We ran r2SCAN+rVV10 on MeOH adsorbed on bare 4H-SiC(11-20) (adsorbed without dissociation, 0.93/nm²) (remark: at best metastable, as a reacted form is lower in r2SCAN+rVV10) and found that its min. d(O–Si), adsorbate O to surface Si is 1.81 Å, its largest change in d(O–H) from the free to the adsorbed molecule is 0.070 Å, its largest change in d(C–O) from the free to the adsorbed molecule is 0.032 Å and its largest change in d(C–H) from the free to the adsorbed molecule is -0.009 Å.
We ran rev-vdW-DF2 on Ni(acac)2 adsorbed on Ni/Si-terminated NiSi(111) precovered with 2.6 N(CH3)2 per nm² (1.54 nm² cell, acac: acetylacetonate) (remark: the layer rearranges into a higher form than its reference, and a lower one may exist; an adsorbed state may be short-lived) and found that its minimum bond length from adsorbed-species oxygen to surface silicon is 1.75 Å, its minimum bond length from adsorbed-species carbon to surface silicon is 2.08 Å, its d_max(C-C) within the adsorbate is 1.52 Å, its maximum Ni–O bond distance in the adsorbate is 2.02 Å and its maximum C–O bond distance in the adsorbate is 1.47 Å.